Calculated properties

r2SCAN+rVV10 predicts that the (110) surface of ScTiIrNi (F-43m) (4.4 Å film) has a surface formation energy of 1.75 J/m^2.